DFT results

DFT-HSE06 run on Ra(HF2)2 [Fddd] finished: calculated band gap = 8.90 eV
DFT-HSE06 run on K₂NaH₂IO₆·4H₂O [P-1, #2] finished: calculated band gap = 4.76 eV
DFT-r2SCAN run on Mg₂Pd₈As [Immm, #71] finished: calculated band gap = 0.00 eV
DFT-HSE06 run on KInGeO₄ [P2₁/m, #11] finished: calculated band gap = 3.70 eV
DFT-HSE06 run on Cs₂KYAs₂ [Ibam, #72] finished: calculated band gap = 1.84 eV
DFT-HSE06 run on K2HgCdF6 [P21/c] finished: calculated band gap = 3.90 eV
DFT-HSE06 run on SrPb₂Sb₂ [R-3m, #166] finished: calculated band gap = 0.12 eV
DFT-HSE06 run on ZrFe₂SiC [Cmcm, #63] finished: calculated band gap = 0.00 eV
DFT-HSE06 run on NdTeCl [P4/nmm] (remark: 4f levels left out) finished: calculated band gap = 1.00 eV
r2SCAN+rVV10 run on C17H18O3 [Cc] finished: calculated band gap = 3.89 eV
DFT-HSE06 run on Ba₂Ir₇O₁₈ [P-1, #2] finished: calculated band gap = 0.76 eV
DFT-HSE06 run on AgMn4O8 [I4/m] finished: calculated band gap = 0.00 eV
DFT-HSE06 run on Na₃Gd(BO₃)₂ [P2₁/c, #14] finished: calculated band gap = 5.64 eV
DFT-HSE06 run on AuSb₂S₂ [P2₁/m, #11] finished: calculated band gap = 0.00 eV
DFT-HSE06 run on K₂BeH₄ [Pnma, #62] finished: calculated band gap = 5.92 eV
DFT-r2SCAN run on YbAuSn [Imm2] finished: calculated band gap = 0.00 eV
DFT-HSE06 run on Gd-123 (Ba₂GdCu₃O₇) finished: calculated band gap = 0.00 eV
DFT-HSE06 run on Tl₂BaMo₂O₈ [R-3m, #166] finished: calculated band gap = 4.67 eV
DFT-HSE06 run on sillimanite-type LiZn(SO₄)F finished: calculated band gap = 6.70 eV
DFT-HSE06 run on CsRb4I5 [R-3m] finished: calculated band gap = 4.92 eV
DFT-HSE06 run on SrTiIrO₆ [P312, #149] finished: calculated band gap = 2.10 eV
DFT-HSE06 run on Ba2MoO4 [Immm] finished: calculated band gap = 0.00 eV
DFT-r2SCAN run on Hf₄MoPd₃ [P4/mmm, #123] finished: calculated band gap = 0.00 eV
r2SCAN+U run on BaTm2CuO5 [Pnma] (remark: 4f levels left out) finished: calculated band gap = 2.15 eV